DFT results

Task: estimate the r²SCAN result for andalusite (Al2SiO5) (temperature: 600).
Answer: κL along c at 600 K (r2SCAN-BTE) 7.38 W m⁻¹ K⁻¹

Q: What does r²SCAN give for rhombohedral lanthanum aluminate (temperature: 600)?
A: The κL along c at 600 K (r2SCAN-BTE) is 6.04 W m⁻¹ K⁻¹.

Q: What does r²SCAN give for SrLa2Nb2WO12 (C2/c) (temperature: 600)?
A: The κL along c at 600 K (r2SCAN-BTE) is 1.22 W m⁻¹ K⁻¹.

Q: What does r²SCAN give for Ba6SrYb2Al6O18 (R-3m) (temperature: 600)?
A: The κL along c at 600 K (r2SCAN-BTE) is 0.81 W m⁻¹ K⁻¹.